{"formula": "SnWNbP", "sg": "Imm2, orthorhombic", "xc": "DFT-PBEsol", "cell volume per atom [Å³/atom]": 17}
{"formula": "PbSnS2", "sg": "P4/nmm", "xc": "PET-OMAD-S (machine-learned potential)", "ΔHf [eV atom⁻¹]": -0.5}